Computed values

Al1 Au1 Ca1 Ga1 [#36], gold-197 Mössbauer spectra by DFT-r2SCAN → quadrupole splitting (Au) -0.83 mm/s, field gradient Vzz (Au) -6.93 ×10²¹ V/m², field gradient's asymmetry (Au) 0.89
Ba5 In1 Ir1 [#15], iridium-193 Mössbauer spectra by DFT-r2SCAN → quadrupole splitting (Ir) -1.57 mm/s, field gradient Vzz (Ir) -9.75 ×10²¹ V/m², field gradient's asymmetry (Ir) 0.53
Au1 Ce1 Pb1 [#194] by DFT-r2SCAN → electrons per atom (filled shells, Pb 6s) 1.5, band centre from the Fermi level (filled shells, Pb 6s) -9.06 eV, electrons per atom (filled shells, Pb 6p) 3.0, band centre from the Fermi level (filled shells, Pb 6p) -2.34 eV
Al3 Ca2 Pt1 [#194] by DFT-r2SCAN → field gradient Vzz (Pt) -3.48 ×10²¹ V/m², field gradient's asymmetry (Pt) 0.00